DFT results

Cd2SiO4 (cadmium orthosilicate) (Pbam) | PBE (remark: without LO-TO splitting) | top zone-centre optical mode 734 cm-1